Calculated properties

triclinic K2Se2P2TeS (P1) by PBEsol -> formation enthalpy -0.5 eV/atom